DFT results

According to r2SCAN+rVV10, the cubic GaSb (110)/tetragonal ZnSnAs2 (110) interface has an ideal work of separation of 1.48 J/m^2, a smallest atom-to-atom distance between the two slabs of 2.43 Å and a potential step due to the interface dipole of -0.16 eV.

At the r2SCAN+rVV10 level, the B27-TiB (001)/cubic CoCr2O4 (100) interface (remark: this method failed a lab check: work of separation) shows a work of separation W_sep of 5.42 J/m^2.